Calculated properties

crystal & case & functional & remark & result \\
\hline
a-InGaZnO (In:Ga:Zn = 2:3:1) & O atom (bonded to 4 In at 2.17 to 2.23 Å), quenched structure 7, no defects & HSE06 on r²SCAN geometries & such values missed their lab check; a learned potential made the glass & ¹⁷O NMR quadrupolar coupling parameter C_Q 1.04 MHz \\
amorphous In-Ga-Zn oxide (In:Ga:Zn = 3:2:1) & O atom (bonded to 3 In and 1 Zn at 2.09 to 2.32 Å), defect-free, quenched sample 4 & DFT-r2SCAN & such values missed their lab check; a learned potential made the glass; the sign means little, as η is near 1 & ¹⁷O NMR quadrupolar coupling parameter C_Q 3.09 MHz; electric field gradient asymmetry parameter 0.96 \\
a-InGaZnO (In:Ga:Zn = 4:1:1) & O atom (bonded to 2 In and 1 Ga; to 3 In and 1 Ga without the defect; 3.41 Å from the defect) at an O vacancy (charge +2; the missing O was bonded to 3 In and 2 Zn; nearest metals In at 2.3 Å, Zn at 2.5 Å, In at 2.5 Å, Zn at 2.5 Å and In at 2.6 Å) & HSE06 on r²SCAN geometries & such values missed their lab check; a learned potential made the glass; includes a lasting rearrangement of the glass & ¹⁷O NMR quadrupolar coupling parameter C_Q -3.27 MHz \\
amorphous In-Zn-O with In:Zn = 1:5 & O atom (bonded to 4 Zn; 3.36 Å from the defect) at an O vacancy (charge +2; the missing O was bonded to 1 In and 3 Zn; nearest metals Zn at 2.4 Å, Zn at 2.5 Å, Zn at 2.7 Å, Zn at 3.1 Å and In at 3.1 Å) & LAK on r²SCAN geometries & such values missed their lab check; a learned potential made the glass; includes a lasting rearrangement of the glass; the sign means little, as η is near 1 & ¹⁷O NMR quadrupolar coupling parameter C_Q -2.44 MHz \\
amorphous Ga-Zn oxide (Ga:Zn = 1:1) & O atom (bonded to 1 Ga and 2 Zn; 2.19 Å from the defect) at interstitial H (charge -1; as a hydroxyl; nearest metals Zn at 2.4 Å, Zn at 2.4 Å, Zn at 2.6 Å, Zn at 2.7 Å and Zn at 3.2 Å) & HSE06 on r²SCAN geometries & such values missed their lab check; a learned potential made the glass; metals trap two of the electrons; includes a lasting rearrangement of the glass & ¹⁷O NMR quadrupolar coupling parameter C_Q 4.76 MHz \\
amorphous In-Ga oxide (In:Ga = 2:1) & O atom (bonded to 3 In; 3.88 Å from the defect) at interstitial H (charge +1; as a hydroxyl; nearest metals In at 2.5 Å, In at 2.5 Å, In at 2.6 Å, In at 2.9 Å and Ga at 3.0 Å) & HSE06 on r²SCAN geometries & such values missed their lab check; a learned potential made the glass & ¹⁷O NMR quadrupolar coupling parameter C_Q 4.65 MHz \\
amorphous Ga-Zn-O with Ga:Zn = 1:5 & O atom (bonded to 3 Ga; 2.80 Å from the defect) at an O vacancy holding two H (charge +2; as one H on metal and a hydroxyl; the missing O was bonded to 2 Ga and 1 Zn; nearest metals Ga at 1.7 Å, Zn at 2.0 Å, Ga at 2.9 Å, Zn at 3.0 Å and Ga at 3.3 Å) & DFT-r2SCAN & such values missed their lab check; a learned potential made the glass & ¹⁷O NMR quadrupolar coupling parameter C_Q 5.15 MHz; electric field gradient asymmetry parameter 0.82 \\
low-density amorphous structure of InGaZnO$_4$ at 5.24 grams per cubic centimetre & O atom (bonded to 2 Ga and 1 Zn; 2.79 Å from the defect) at an O vacancy with one H 2.5 Å away (charge -1; as H on metal; the missing O was bonded to 1 In and 2 Zn; the metals nearest to the vacant site are Zn at 1.2 Å, In at 1.9 Å, Zn at 2.8 Å, Ga at 3.1 Å and Ga at 3.4 Å) & HSE06 on r²SCAN geometries & such values missed their lab check; a learned potential made the glass; metals trap two of the electrons, and in HSE06 such forms are almost never as stable as charge +1; the sign means little, as η is near 1 & ¹⁷O NMR quadrupolar coupling parameter C_Q 3.84 MHz \\
amorphous In-Zn oxide (In:Zn = 1:1) & O atom (bonded to 2 In and 1 Zn; to 3 In and 1 Zn without the defect; 2.12 Å from the defect) at interstitial H (charge +1; as a hydroxyl; nearest metals In at 2.6 Å, In at 2.6 Å, In at 2.8 Å, Zn at 2.9 Å and Zn at 3.1 Å) & HSE06 on r²SCAN geometries & such values missed their lab check; a learned potential made the glass & ¹⁷O NMR quadrupolar coupling parameter C_Q 3.82 MHz \\
a-InGaZnO (In:Ga:Zn = 2:1:2) & O atom (neighbours Ga at 1.90 Å (which has 4 O), Zn at 2.07 Å (5 O), In at 2.08 Å (4 O), Zn at 2.08 Å (3 O); 2.57 Å from the defect) at interstitial H (charge -1; as H on metal; nearest metals Zn at 1.6 Å, In at 2.1 Å, In at 2.6 Å, In at 3.0 Å and In at 3.4 Å) & DFT-r2SCAN & such values missed their lab check; a learned potential made the glass; usually not the lowest form at this charge & ¹⁷O NMR quadrupolar coupling parameter C_Q 2.54 MHz; electric field gradient asymmetry parameter 0.78 \\
Ga$_2$O$_3$ (amorphous) & O atom (bonded to 3 Ga; 3.14 Å from the defect) at an O vacancy holding one H (charge +1; as H on metal; the missing O was bonded to 3 Ga; nearest metals Ga at 2.0 Å, Ga at 2.0 Å, Ga at 2.2 Å, Ga at 3.1 Å and Ga at 3.3 Å) & HSE06 on r²SCAN geometries & such values missed their lab check; a learned potential made the glass; the sign means little, as η is near 1 & ¹⁷O NMR quadrupolar coupling parameter C_Q 4.92 MHz \\
amorphous In-Ga-Zn oxide (In:Ga:Zn = 2:1:1) & O atom (bonded to 3 In and 1 Zn at 2.04 to 2.22 Å), defect-free, quenched sample 8 & HSE06 on r²SCAN geometries & such values missed their lab check; a learned potential made the glass & ¹⁷O NMR quadrupolar coupling parameter C_Q 2.00 MHz \\
a-InGaZnO (In:Ga:Zn = 5:1:6) & O atom (bonded to 2 In and 2 Zn; 3.36 Å from the defect) at an O vacancy with one H 2.6 Å away (charge -1; as H on metal; the missing O was bonded to 2 In and 2 Zn; the metals nearest to the vacant site are In at 1.6 Å, In at 1.9 Å, Zn at 2.6 Å, Zn at 2.7 Å and Zn at 2.9 Å) & LAK on r²SCAN geometries & such values missed their lab check; a learned potential made the glass; it may ionize in a larger cell; metals trap two of the electrons, and in HSE06 such forms are almost never as stable as charge +1 & ¹⁷O NMR quadrupolar coupling parameter C_Q -2.26 MHz \\
amorphous Ga-Zn-O with Ga:Zn = 5:1 & O atom (bonded to 3 Ga; 3.07 Å from the defect) at an O vacancy with one H 3.9 Å away (charge -1; as H on metal; the missing O was bonded to 2 Ga and 2 Zn; the metals nearest to the vacant site are Ga at 1.4 Å, Ga at 1.7 Å, Ga at 2.1 Å, Ga at 3.0 Å and Ga at 3.6 Å) & HSE06 on r²SCAN geometries & such values missed their lab check; a learned potential made the glass; metals trap two of the electrons & ¹⁷O NMR quadrupolar coupling parameter C_Q -6.07 MHz \\
a-InGaZnO (In:Ga:Zn = 5:1:3) & O atom (bonded to 2 In and 2 Zn; 3.62 Å from the defect) at an O vacancy (charge 0; the missing O was bonded to 2 In, 1 Ga and 1 Zn; nearest metals In at 1.7 Å, In at 1.9 Å, Zn at 2.6 Å, Ga at 3.2 Å and Ga at 3.3 Å) & HSE06 on r²SCAN geometries & such values missed their lab check; a learned potential made the glass & ¹⁷O NMR quadrupolar coupling parameter C_Q 2.95 MHz \\
a-InGaZnO (In:Ga:Zn = 1:4:1) & O atom (bonded to 1 In, 2 Ga and 1 Zn; 3.27 Å from the defect) at interstitial H (charge -1; as a hydroxyl; nearest metals Zn at 2.4 Å, Ga at 2.4 Å, Ga at 2.4 Å, Ga at 2.5 Å and Ga at 2.7 Å) & LAK on r²SCAN geometries & such values missed their lab check; a learned potential made the glass; metals trap two of the electrons, and in HSE06 such forms are almost never as stable as charge +1; includes a lasting rearrangement of the glass & ¹⁷O NMR quadrupolar coupling parameter C_Q -1.67 MHz \\
amorphous Ga-Zn-O with Ga:Zn = 1:2 & O atom (bonded to 3 Zn; 2.98 Å from the defect) at interstitial H (charge +1; as a hydroxyl; nearest metals Zn at 2.5 Å, Ga at 2.5 Å, Zn at 2.6 Å, Zn at 2.9 Å and Zn at 3.1 Å) & LAK on r²SCAN geometries & such values missed their lab check; a learned potential made the glass & ¹⁷O NMR quadrupolar coupling parameter C_Q 3.90 MHz \\
a-InGaZnO (In:Ga:Zn = 10:1:1) & O atom (bonded to 3 In and 1 Zn; 2.90 Å from the defect) at interstitial H (charge +1; as a hydroxyl; nearest metals In at 2.5 Å, In at 2.6 Å, In at 2.6 Å, In at 2.7 Å and In at 3.2 Å) & HSE06 on r²SCAN geometries & such values missed their lab check; a learned potential made the glass & ¹⁷O NMR quadrupolar coupling parameter C_Q 2.61 MHz \\
a-InGaZnO (In:Ga:Zn = 1:1:2) & O atom (bonded to 1 In, 1 Ga and 1 Zn; 3.09 Å from the defect) at interstitial H (charge -1; as H on metal; nearest metals Zn at 1.6 Å, Ga at 1.8 Å, Zn at 2.9 Å, Ga at 3.0 Å and Ga at 3.3 Å) & LAK on r²SCAN geometries & such values missed their lab check; a learned potential made the glass; usually not the lowest form at this charge; includes a lasting rearrangement of the glass & ¹⁷O NMR quadrupolar coupling parameter C_Q 4.17 MHz \\
amorphous In-Zn-O with In:Zn = 5:1 & O atom (bonded to 3 In; 3.49 Å from the defect) at an O vacancy (charge +2; the missing O was bonded to 3 In; nearest metals In at 1.9 Å, In at 2.1 Å, In at 3.0 Å, In at 3.6 Å and In at 3.7 Å) & DFT-r2SCAN & such values missed their lab check; a learned potential made the glass; includes a lasting rearrangement of the glass & ¹⁷O NMR quadrupolar coupling parameter C_Q 5.98 MHz; electric field gradient asymmetry parameter 0.47 \\
amorphous In-Ga oxide (In:Ga = 1:1) & O atom (bonded to 2 In and 1 Ga; 3.36 Å from the defect) at an O vacancy (charge 0; the missing O was bonded to 3 In and 1 Ga; nearest metals In at 1.6 Å, In at 2.0 Å, Ga at 2.4 Å, In at 2.4 Å and In at 3.7 Å) & HSE06 on r²SCAN geometries & such values missed their lab check; a learned potential made the glass & ¹⁷O NMR quadrupolar coupling parameter C_Q 5.18 MHz \\
amorphous In-Ga-Zn oxide (In:Ga:Zn = 3:1:1) & O atom (bonded to 2 In and 1 Ga; 3.90 Å from the defect) at an O vacancy (charge 0; the missing O was bonded to 2 In and 2 Zn; nearest metals Zn at 1.4 Å, Zn at 1.5 Å, In at 2.4 Å, In at 2.6 Å and Zn at 3.6 Å) & LAK on r²SCAN geometries & such values missed their lab check; a learned potential made the glass & ¹⁷O NMR quadrupolar coupling parameter C_Q 5.66 MHz \\
amorphous In-Zn oxide (In:Zn = 2:1) & O atom (bonded to 3 In and 1 Zn; 2.69 Å from the defect) at an O vacancy with one H 2.8 Å away (charge -1; as H on metal; the missing O was bonded to 3 In; the metals nearest to the vacant site are In at 1.4 Å, Zn at 2.0 Å, Zn at 2.4 Å, In at 2.5 Å and Zn at 3.2 Å) & HSE06 on r²SCAN geometries & such values missed their lab check; a learned potential made the glass; the structure isn't a minimum in HSE06; it may ionize in a larger cell; metals trap two of the electrons, and in HSE06 such forms are almost never as stable as charge +1; the sign means little, as η is near 1 & ¹⁷O NMR quadrupolar coupling parameter C_Q -3.19 MHz \\
a-InGaZnO (In:Ga:Zn = 1:3:6) & O atom (bonded to 3 Ga; 2.90 Å from the defect) at interstitial H (charge +1; as a hydroxyl; nearest metals Ga at 2.4 Å, Ga at 2.5 Å, Zn at 2.6 Å, Zn at 2.7 Å and Ga at 2.9 Å) & LAK on r²SCAN geometries & such values missed their lab check; a learned potential made the glass & ¹⁷O NMR quadrupolar coupling parameter C_Q 4.68 MHz \\